Q: What does harmonic transition-state theory on RPBE//rev-vdW-DF2 give for the reaction SiH2I* → SiH2* + I* on Si-terminated tetragonal MoSi2(112)?
A: The log10 of the forward rate constant in s⁻¹ (200 °C) is 8.1, the log10 of the forward rate constant in s⁻¹ (300 °C) is 8.8, the log10 of the forward rate constant in s⁻¹ (400 °C) is 9.3 and the log10 of the backward rate constant in s⁻¹ (300 °C, per site at unit coverages) is 5.4.